Simulation summary

the elementary step BH2* + * → BH* + H* on Ir(111) was studied in harmonic transition-state theory on RPBE//rev-vdW-DF2, where its log10 of the forward rate constant in s⁻¹ at 200 °C equals 13.0, its log10 of the forward rate constant in s⁻¹ at 300 °C equals 13.1, its log10 of the forward rate constant in s⁻¹ at 400 °C equals 13.1 and its log10 of the reverse reaction rate per site in s⁻¹ at unit coverages and 300 °C equals 8.4.
Within harmonic transition-state theory on rev-vdW-DF2, the reaction BHF* → BH* + F* on W(110) (remark: this method missed its lab check on barriers) is found to have a log10 of the forward rate constant in s⁻¹ at 200 °C of 1.0, a log10 of the forward rate constant in s⁻¹ at 300 °C of 2.9, a log10 of the forward rate constant in s⁻¹ at 400 °C of 4.3 and a log10 of the reverse reaction rate per site in s⁻¹ at unit coverages and 300 °C of 3.9.
the RuCl2* → RuCl* + Cl* step on ruthenium/silicon-terminated CsCl-type RuSi(110) was studied in harmonic transition-state theory on r2SCAN+rVV10//rev-vdW-DF2 (remark: the same calculation in rev-vdW-DF2 missed its lab check on barriers), where its log10 of the forward rate constant in s⁻¹ at 200 °C equals 3.9, its log10 of the forward rate constant in s⁻¹ at 300 °C equals 5.5, its log10 of the forward rate constant in s⁻¹ at 400 °C equals 6.7 and its log10 of the reverse reaction rate per site in s⁻¹ at unit coverages and 300 °C equals 10.1.
the reaction Ru(C2H5)Cp(CO)2* → Ru(C2H5)(CO)2* + (Cp)* on Ru(0001) precovered with 7.5 H per nm² (slab cell with a surface area of 1.59 nm²) was studied in harmonic transition-state theory on rev-vdW-DF2 (remark: this method missed its lab check on clean surfaces' barriers; DFT didn't follow the whole path; may be too fast, as any rise to the separated fragments isn't counted), where its log10 of the forward rate constant in s⁻¹ at 200 °C equals 7.6, its log10 of the forward rate constant in s⁻¹ at 300 °C equals 8.6, its log10 of the forward rate constant in s⁻¹ at 400 °C equals 9.2 and its log10(sr) at 300 °C, with sr the reactive sticking coefficient without blocking by the layer equals 0.0.
the surface reaction SiCl2I2(ads) → SiClI2(ads) + Cl(ads) on C49-TiSi2(021) with Si termination (lattice parameters a < c < b) was studied in harmonic transition-state theory on r2SCAN+rVV10//rev-vdW-DF2 (remark: the same calculation in rev-vdW-DF2 missed its lab check on barriers; a lower path, on which other bonds change too, may exist), where its log10 of the forward rate constant in s⁻¹ at 200 °C equals 6.3, its log10 of the forward rate constant in s⁻¹ at 300 °C equals 7.3, its log10 of the forward rate constant in s⁻¹ at 400 °C equals 8.0 and its log10 of the reaction probability per gas-surface collision at 300 °C equals -5.6.
the reaction Pt(MeCp)(CH3)3* → Pt(MeCp)(CH2)(CH3)2* + H* on Si-terminated PtSi(011) (axes b < a < c) was studied in harmonic transition-state theory on optB88-vdW//rev-vdW-DF2 (remark: the same calculation in rev-vdW-DF2 missed its lab check on barriers), where its log10 of the forward rate constant in s⁻¹ at 200 °C equals -2.8, its log10 of the forward rate constant in s⁻¹ at 300 °C equals -0.1, its log10 of the forward rate constant in s⁻¹ at 400 °C equals 1.7, its log10 of the reverse reaction rate per site in s⁻¹ at unit coverages and 300 °C equals -14.3 and its log10 of the reaction probability per gas-surface collision at 300 °C equals -9.1.
the reaction Rh(C2H4)2(Cp)* → Rh(C2H4)(Cp)* + C2H4* on Rh(111) precovered with 5.1 H per nm² (slab cell with a surface area of 1.57 nm²) was studied in harmonic transition-state theory on r2SCAN+rVV10//rev-vdW-DF2 (remark: the same calculation in rev-vdW-DF2 missed its lab check on clean surfaces' barriers; a lower path, on which other bonds change too, may exist; only an estimate, as no saddle converged; the slab's lower magnetic state isn't used; may be too fast, as any rise to the separated fragments isn't counted), where its log10 of the forward rate constant in s⁻¹ at 200 °C equals 1.6, its log10 of the forward rate constant in s⁻¹ at 300 °C equals 4.1 and its log10 of the forward rate constant in s⁻¹ at 400 °C equals 5.8.
Within harmonic transition-state theory on r2SCAN+rVV10//rev-vdW-DF2, the reaction CH2NH* → CHNH* + H* on Si-terminated tetragonal WSi2(112) (remark: the same calculation in rev-vdW-DF2 missed its lab check on barriers) is found to have a log10 of the forward rate constant in s⁻¹ at 200 °C of 0.9, a log10 of the forward rate constant in s⁻¹ at 300 °C of 3.0, a log10 of the forward rate constant in s⁻¹ at 400 °C of 4.5, a log10 of the reverse reaction rate per site in s⁻¹ at unit coverages and 300 °C of 3.9 and a log10 of the reaction probability per gas-surface collision at 300 °C of 0.0.
Within harmonic transition-state theory on RPBE//rev-vdW-DF2, the reaction CH3CH2CH2C* → CH3CH2CHC* + H* on Al/Ir-terminated IrAl(110) is found to have a log10 of the forward rate constant in s⁻¹ at 200 °C of 3.5, a log10 of the forward rate constant in s⁻¹ at 300 °C of 5.0, a log10 of the forward rate constant in s⁻¹ at 400 °C of 6.1 and a log10 of the reverse reaction rate per site in s⁻¹ at unit coverages and 300 °C of 3.6.
Within harmonic transition-state theory on rev-vdW-DF2, the transformation of surface-bound Ta(NH)F4 into surface-bound Ta(HF)NF3 on the nitrogen-terminated (10-11) face of epsilon-TaN (remark: this method missed its lab check on barriers) is found to have a log10 of the forward rate constant in s⁻¹ at 200 °C of -2.1, a log10 of the forward rate constant in s⁻¹ at 300 °C of 0.7, a log10 of the forward rate constant in s⁻¹ at 400 °C of 2.7 and a common logarithm of the rate constant of the back reaction in s⁻¹ at 300 °C of 8.8.
the reaction TiBr4* + Al* → TiBr3* + AlBr* on Al-terminated γ-TiAl(110) was studied in harmonic transition-state theory on RPBE//rev-vdW-DF2, where its log10 of the forward reaction rate per site in s⁻¹ at unit coverages and 200 °C equals 11.0, its log10 of the forward reaction rate per site in s⁻¹ at unit coverages and 300 °C equals 11.2 and its log10 of the forward reaction rate per site in s⁻¹ at unit coverages and 400 °C equals 11.4.
Within harmonic transition-state theory on rev-vdW-DF2, the reaction Ti(CH3CH(CH3)O)2(NH2)* → Ti(CH3CH(CH3)OH)(CH3CH(CH3)O)(NH)* on N/Ti-terminated TiN(100) (remark: this method missed its lab check on barriers) is found to have a log10 of the forward rate constant in s⁻¹ at 200 °C of -4.5, a log10 of the forward rate constant in s⁻¹ at 300 °C of -1.4, a log10 of the forward rate constant in s⁻¹ at 400 °C of 0.8 and a common logarithm of the rate constant of the back reaction in s⁻¹ at 300 °C of 12.6.
Within harmonic transition-state theory on optB88-vdW//rev-vdW-DF2, the elementary step N2H4* + * → NH2NH* + H* on Mo(110) (remark: the same calculation in rev-vdW-DF2 missed its lab check on barriers) is found to have a log10 of the forward rate constant in s⁻¹ at 200 °C of 7.7, a log10 of the forward rate constant in s⁻¹ at 300 °C of 8.6, a log10 of the forward rate constant in s⁻¹ at 400 °C of 9.2, a log10 of the reverse reaction rate per site in s⁻¹ at unit coverages and 300 °C of -3.0 and a log10 of the reaction probability per gas-surface collision at 300 °C of 0.0.
the decomposition of surface-bound CH3NCH to surface-bound CH3N and CH on silicon-terminated Mo3Si(110) was studied in harmonic transition-state theory on optB88-vdW//rev-vdW-DF2 (remark: the same calculation in rev-vdW-DF2 missed its lab check on barriers), where its log10 of the forward rate constant in s⁻¹ at 200 °C equals 4.2, its log10 of the forward rate constant in s⁻¹ at 300 °C equals 5.8, its log10 of the forward rate constant in s⁻¹ at 400 °C equals 7.0 and its log10 of the reverse reaction rate per site in s⁻¹ at unit coverages and 300 °C equals 2.9.
the reaction Ta((CH3)3CN)* → Ta(CH3C(CH2)(CH3)N)* + H* on Si-terminated TaSi2(10-12) was studied in harmonic transition-state theory on RPBE//rev-vdW-DF2 (remark: the barrier may be too low, as DFT didn't follow the whole path), where its log10 of the forward rate constant in s⁻¹ at 200 °C equals 4.0, its log10 of the forward rate constant in s⁻¹ at 300 °C equals 5.6, its log10 of the forward rate constant in s⁻¹ at 400 °C equals 6.7 and its log10 of the reverse reaction rate per site in s⁻¹ at unit coverages and 300 °C equals 4.1.
Within harmonic transition-state theory on optB88-vdW//rev-vdW-DF2, the elementary step Mo(NH)(OH)* → Mo(H2O)N* on β-Mo2N(001) with Mo/N termination (remark: the same calculation in rev-vdW-DF2 missed its lab check on barriers) is found to have a log10 of the forward rate constant in s⁻¹ at 200 °C of -10.3, a log10 of the forward rate constant in s⁻¹ at 300 °C of -6.1, a log10 of the forward rate constant in s⁻¹ at 400 °C of -3.2 and a common logarithm of the rate constant of the back reaction in s⁻¹ at 300 °C of 6.3.